Calculated properties

Crystal & Case & Theory & Remark & Result \\
\hline
2×2 adatom structure of clean Si(111) & reaction Si4H10(g) → Si2H5* + Si2H5* (dissociative adsorption; Si2H5 goes to the Si rest atom and Si2H5 to the Si adatom) at an adatom and the nearest rest atom (bare Si and bare Si), 1.54 nm² simulation cell & RPBE//r2SCAN+rVV10 & not checked against measurements & adsorption energy before reaction (negative if bound) 0.33 eV; reaction energy (from the separated reactants to the product) -1.36 eV \\
hydroxylated α-cristobalite SiO2(101) with 4.9 single silanols per nm² & reaction O-VOCl2* + NH3 → O-VOCl(NH2)* + HCl (co-reactant's ligand exchange; following O-H* + VOCl3 → O-VOCl2* + HCl; the grafted V is bonded to one O of the surface), 1.63 nm² simulation cell & RPBE//r2SCAN+rVV10 & not checked against measurements & adsorption energy before reaction (negative if bound) -0.32 eV; reaction energy (from the separated reactants to the separated products) 0.60 eV; reaction energy (from the separated reactants to the separated products, at the best site found) 0.57 eV; reaction energy (from the separated reactants to the adsorbed products, before desorption) 0.58 eV; desorption energy of the gaseous product 0.02 eV \\